Simulation summary

CCSD(T)//ωB97X-D3(BJ) gives the gas-phase protolysis MoI4 + HCl → MoClI3 + HI (remark: the same calculation in ωB97M-V missed its lab check on activation energies; part of the path wasn't followed, so the barrier may be higher; its basis overbinds saddles with such heavy atoms, so the barrier is probably too low) an enthalpy barrier at 298 K with respect to the free reactants on the triplet potential energy surface of 46.2 kJ mol⁻¹.
PW6B95-D3(BJ)//ωB97X-D3(BJ) gives the gas-phase proton-transfer reaction SiCl(CH$_3$)(OH)$_2$ + H$_2$O → SiCl(OH)$_3$ + CH$_4$ (remark: the same calculation in ωB97M-V missed its lab check on activation energies; a lower saddle may exist) a Δ‡H at 298 K (singlet PES, referenced to separated reactants) of 151.4 kJ mol⁻¹.
ωB97M-V//ωB97X-D3(BJ) gives the gas-phase proton-transfer reaction SiI(OCH$_3$)$_3$ + HI → SiI$_2$(OCH$_3$)$_2$ + CH$_3$OH (remark: this method missed its lab check on activation energies) a Δ‡H at 298 K (singlet PES, referenced to separated reactants) of 80.5 kJ mol⁻¹.
ωB97M-V//ωB97X-D3(BJ) gives the gas-phase oxidative addition Ru(acac)2(CO) + CH3CH2I → Ru(C2H5)(acac)2I(CO) (acac: acetylacetonate) (remark: this method missed its lab check on activation energies; part of the path wasn't followed, so the barrier may be higher; backside and radical paths weren't searched) a Δ‡H at 298 K (singlet PES, referenced to separated reactants) of 85.9 kJ mol⁻¹.